Calculated properties

Crystal	Theory	Remark	Forward barrier Ea,fwd, referenced to the adsorbed reactant [eV]	ETS relative to the gas-phase reactant [eV]
decomposition of surface-bound CH3CH(CH3)OH to surface-bound CH3C(CH3)OH and hydrogen adatom on Ru(0001)	rev-vdW-DF2	this method missed its lab check	0.81	-0.10